HSE06 gives Na2MnHfS4 in P2/m, no. 10 a calculated band gap of 1.52 eV.

r2SCAN predicts that Ba5Ga6 in Cmmm, no. 65 has a plasma frequency of 0.82 eV, a r.m.s. Fermi speed of 1.57 ×10⁵ m/s, a resistivity–mean free path product (ρλ) of 126 ×10⁻¹⁶ Ω m², a lowest plasma frequency ω_p of 0.41 eV, a ħω_p (max) of 0.98 eV and a ρ × λ (best axis) of 93.2 ×10⁻¹⁶ Ω m².

r2SCAN predicts that Sr6Co(CN2)2N3 in P21212, no. 18 has an average Bader volume per Sr atom of 18.5 Å^3, an average Bader volume per Co atom of 21.9 Å^3, an average Bader volume per C atom of 6.3 Å^3 and an average Bader volume per N atom of 18.9 Å^3.

r2SCAN gives Ti2Ta2Mo3 in C2/m, no. 12 a ρλ figure of merit along the worst transport axis of 11.8 ×10⁻¹⁶ Ω m².

r2SCAN+rVV10 predicts that Bi2Cu2InO4Te2 in I4/mmm, no. 139 has a ρλ figure of merit along the worst transport axis of 720 ×10⁻¹⁶ Ω m².

r2SCAN shifted to the HSE06 gap predicts that LaBiO3 in C2/c has a long-wavelength index of refraction of 2.04, an optical permittivity ε_opt of 4.18, an index of refraction n for 589 nm light of 2.10, a static electronic birefringence of 0.055, a birefringence at 589 nm of 0.063 and an Abbe number V_d of 25.

r2SCAN predicts that Ti2AlSn3 in Amm2, no. 38 has a ρλ figure of merit along the worst transport axis of 39.4 ×10⁻¹⁶ Ω m².

r2SCAN predicts that SrBiCuS3 in Pnma, no. 62 has a NN Cu–S separation of 2.30 Å, a NN Bi–S separation of 2.64 Å and a NN Sr–S separation of 3.02 Å.

r2SCAN predicts that HfRh4Zn2Sn in P4/mmm has a per-atom electron population of the occupied Sn(5s) states of 1.3, a band center ε_5s − E_F of occupied Sn states of -9.05 eV, a per-atom electron population of the occupied Sn(5p) states of 2.9 and a band center ε_5p − E_F of occupied Sn states of -4.55 eV.

r2SCAN gives Hf2Ni2Sn in P4/mbm, no. 127 a minimum Ni–Ni interatomic distance of 2.50 Å, a NN Hf–Ni separation of 2.67 Å and a NN Ni–Sn separation of 2.77 Å.

r2SCAN+rVV10 predicts that C20H22N2O10S2Zn in C2/m, no. 12 has an energy separation between the two highest valence bands of 0.45 eV.

r2SCAN+rVV10 predicts that GdInPo2 in R-3m, no. 166 has a calculated minimum vertical gap between the valence and conduction bands of 0.15 eV and a calculated energy gap including spin-orbit interaction of 0.00 eV.